Computed values

## lanthanum tantalate (LaTaO4) (space group Cmc21, #36), (010) facet, 7.5 Å film
PBE results
electron affinity (EA): 3.02 eV

## MgZn5O6 (space group Cm, #8), iron atom occupying a zinc lattice site (site 3 of 5), 6.67% Fe
PBE results
remark: doubtful: the moment doesn't fit the electron count, so bands are partly filled on this k-mesh
total spin magnetic moment of the cell: 4.518 μB
maximum atom-resolved spin moment: 3.390 μB

## Cd2AsI (space group P3m1)
PET-OMAD-S+D3(BJ) (machine-learned potential) results
bulk modulus K: 32 GPa

## (010) HfTiSi2 surface (space group P21/m, #11), 3.7 Å film
PBE results
vacuum work function: 4.16 eV

## CdZn4S4Te (space group R3m)
PBE results
elastic stiffness coefficient c44: 21.23 GPa
Poisson's ratio (Voigt–Reuss–Hill average): 0.310
isotropic aggregate V_P: 4.503 km s⁻¹
transverse acoustic velocity v_T in polycrystalline form: 2.365 km s⁻¹
Debye temperature derived from elastic moduli: 276.4 K

## (100) Ba4In2S5Te2 surface (space group P4/mbm, #127), 8.5 Å film
PBE0@PBE results
valence band maximum below the vacuum level: 5.90 eV

## hieratite (potassium hexafluorosilicate), neutral hydrogen interstitial, 36-atom cell, from the pure elements
LDA results
E_form: 2.69 eV

## Al2PAs (space group R3m), (11-20) surface, 15.8 Å film
LDA results
valence band maximum below the vacuum level: 5.65 eV

## Na3NO3 (space group I4cm, #108)
PBE0@PBE results
remark: doubtful
calculated largest E_g near the Fermi energy: 3.607 eV

## InGaAlP3 (space group P3m1, #156)
RPBE+D3 results
hole effective mass (harmonic mean over directions): 0.249 m_e

## CuAu-ordered copper indium diselenide, neutral native copper interstitial, 32-atom cell, from the pure elements
r2SCAN results
E_form: 1.96 eV

## (110) chalcopyrite copper gallium telluride surface, 4.2 Å film
MACE-MPA-0 (machine-learned potential) results
γ_surf: 0.27 J/m²